Calculated properties

| Formula | Symmetry | Case | Method | Calculated VBM–CBM gap [eV] |
|---|---|---|---|---|
| In3GaO6 (indium gallium oxide) | R3 | (0001) plane strained biaxially by +1.2% | HSEsol | 2.44 |
| VNbO4 (vanadium niobium oxide) | Cmmm | NM calculation | GGA-PBEsol | 0.00 |